We ran scalar-relativistic PBE0 on the isolated neutral V–As diatomic system (collision: head-on, energy: CM frame, electronic state: lowest found) (remark: not checked against measurements) and found that its classical turning point at 1 eV is 1.753 angstrom, its classical turning point at 3 eV is 1.669 angstrom, its classical turning point at 10 eV is 1.498 angstrom, its classical turning point at 30 eV is 1.273 angstrom, its classical turning point at 100 eV is 1.014 angstrom and its classical turning point at 300 eV is 0.772 angstrom. When monoclinic (P21/c) HfO2 with V on 12.5% of the cation sites and compensating vacancies on 3.12% of the cation sites (stress-free, one quasi-random Hf27V4O64 cell) is calculated with r²SCAN+rVV10, the calculated density is 9.229 g/cc and the effective frequency of the polar lattice vibrations is 336 cm-1. When the gas-phase dissociation Hdmae⁺ → (CH3)2NCH2CH2⁺ (rearranged) + OH (parent molecule: 2-dimethylaminoethanol) is calculated with ωB97M-V//ωB97X-D3(BJ) (remark: not checked against measurements), the 0 K dissociation energy is 1.13 eV. We ran ωB97M-V/C-PCM//B3LYP-D4 on Si-O bond breaking by H2F3⁻(aq) in SiO2 modeled as a Si(OSiH3)2F-OSiH3 cluster (with 3 extra explicit water molecules and 1 M etchant, via an associative route) (remark: this method missed its lab check) and found that its maximum Gibbs energy rise from the reactants or any minimum to a later transition state at 25 °C is 58.8 kJ mol⁻¹ and its base-10 logarithm of the per-bond Eyring rate in s⁻¹ at 25 °C and an etchant concentration of 1 mol L⁻¹ is 2.5. When orthorhombic NbReSi (Ima2) (r²SCAN meta-GGA geometry, axes labelled b, a, c from longest to shortest) is calculated with LAK, the ballistic-limit conductance per cross-sectional area, current crossing the (111) plane is 0.187 ×10¹⁵ S/m². We ran PW6B95-D3(BJ)//ωB97X-D3(BJ) on gas-phase ligand exchange between Si(OCH3)4 and AlH3 to form SiH(OCH3)3 and AlH2(CH3O) (remark: not checked against measurements; the saddle lies below the separated products) and found that its activation enthalpy at 298 K relative to the separated reactants on the singlet surface is -37.0 kJ mol⁻¹. We ran HSE06 ΔSCF on r²SCAN+rVV10 geometries on a surface C atom (bonded to 3 H, and to W of the adsorbate; 1.2 Å above the adsorbate-free surface's top heavy atom) beside reacted WF6 (split into CH3F5W (with CH3 from the slab, with no bond to the surface) and F (on Si)) on CH3-functionalized α-cristobalite SiO2(101) with 4.9 Si–CH3 sites/nm² (at a coverage of 0.61/nm²) (remark: its lab check passed, but had no case like this; other products may be lower) and found that its C 1s binding energy (referenced to the vacuum level of the adsorbate-free surface, calibrated to one measured line) is 289.66 eV. We ran ωB97X-D3(BJ) on the gas-phase reaction MoF6 + Si(NH2)4 → Mo(NH2)F5 + SiF(NH2)3 (second reactant: a molecular model of an amino group; surface modeled: silicon nitride) and found that its ΔS_rxn at 298 K and 1 bar is 37.2 J/(mol K) and its zero-point energy difference (products minus reactants) is 0.4 kJ mol⁻¹. When Al migration by the vacancy mechanism in MoC (P-6m2) (on C's site, paired with a vacancy of C) is calculated with PBEsol on r²SCAN geometries (remark: the same calculation in r2SCAN missed its lab check; an upper bound), the extrinsic diffusion activation energy (fixed vacancy concentration) is 1.90 eV. We ran r²SCAN + T-matrix and Boltzmann transport on fluorine at the nitrogen position in wurtzite gallium nitride (1×10²⁰ cm⁻³ neutral defects, fluorine relaxed off-site into a vacancy–interstitial-like configuration) (remark: this method missed its lab check; rough, as an atom is too loosely held to be harmonic) and found that its mode-averaged phonon-defect scattering rate at ν = 1 THz is 0.67 ns⁻¹, its mode-averaged phonon-defect scattering rate at ν = 1.5 THz is 7.7 ns⁻¹, its mode-averaged phonon-defect scattering rate at ν = 2 THz is 170 ns⁻¹, its mode-averaged phonon-defect scattering rate at ν = 3 THz is 99 ns⁻¹, its mode-averaged phonon-defect scattering rate at ν = 4 THz is 58 ns⁻¹ and its mode-averaged phonon-defect scattering rate at ν = 6 THz is 65 ns⁻¹. We ran rev-vdW-DF2 on the transition state for diffusion of N into the Pt(111) surface (2.1 N atoms/nm², between its most stable site on the surface and that up to 2.15 Å deep) and found that its z(N) − z(top atoms of clean surface) is 0.23 angstrom, its N–Pt NN distance is 1.89 angstrom and its Bader charge of the nitrogen atom is -0.64 e. When solid Mo(C9H15N2Si)2O2 (C9H15N2Si has SMILES Cc1cccc([N-][Si](C)(C)C)n1) (crystalline molecular solid, P21/c symmetry, primitive-cell Z = 4) is calculated with r²SCAN-D4//rev-vdW-DF2 (remark: the same calculation in rev-vdW-DF2 missed its lab check on differences between like compounds), the ΔE_sub (static, no vibrations) is 151.8 kJ mol⁻¹, the approximate solid-to-gas enthalpy change at 298 K (static energy change − 2RT) is 146.9 kJ mol⁻¹ and the dispersion component (D4) of the static energy of sublimation is 96.7 kJ mol⁻¹.